compound & symmetry & case & functional & remark & work function Φ [eV] & expt. \\
\hline
orthorhombic NiSi(101) surface & Pnma & outer planes as cut: Si/Si/Si/Ni at depths of 0.0/0.7/1.4/1.5 Å, axes: 5.2 × 3.4 × 5.6 Å & r2SCAN+rVV10//rev-vdW-DF2 & not checked against measurements & 5.07 & NiSi (Pnma): work function = 4.82 eV \\
orthorhombic Ni2Si(010) surface & Pnma & axes: 5.0 × 3.7 × 7.0 Å & r2SCAN+rVV10//rev-vdW-DF2 & not checked against measurements & 5.05 & Ni2Si (Pnma): work function = 4.94 eV \\
tetragonal Al3Ti(213) surface & I4/mmm & outer planes as cut: Al/Al/Al/Ti at depths of 0.0/0.4/0.7/1.1 Å, axes: 3.8 × 3.8 × 8.6 Å & RPBE//rev-vdW-DF2 & not checked against measurements & 4.08 & - \\
orthorhombic RhSi(101) surface & Pnma & outer planes as cut: Rh2/Rh2/Si/Si at depths of 0.0/1.7/1.9/2.4 Å, axes: 5.6 × 3.1 × 6.4 Å & rev-vdW-DF2 & not checked against measurements & 4.62 & - \\
TiSi & Pnma & (101) surface, outer planes as cut: Ti/TiSi/Si/Si at depths of 0.0/1.0/1.4/2.2 Å, axes: 6.5 × 3.6 × 5.0 Å & optB88-vdW//rev-vdW-DF2 & not checked against measurements & 3.38 & - \\
monoclinic CuAl(310) surface & C2/m & outer planes as cut: Al/Cu/Al/Cu at depths of 0.0/0.3/0.7/0.9 Å, axes: 12.1 × 4.1 × 6.9 Å & r2SCAN+rVV10//rev-vdW-DF2 & not checked against measurements & 4.63 & - \\
tetragonal VAl3(213) surface & I4/mmm & outer planes as cut: Al/V/Al/Al at depths of 0.0/0.4/0.7/1.1 Å, axes: 3.8 × 3.8 × 8.3 Å & RPBE//rev-vdW-DF2 & not checked against measurements & 4.14 & - \\
hexagonal VSi2(10-12) surface & P6222 & outer planes as cut: Si/Si2/Si/Si at depths of 0.0/0.4/0.9/1.2 Å & RPBE//rev-vdW-DF2 & not checked against measurements & 4.86 & VSi2 (P6222): work function = 3.2 eV (298 K) \\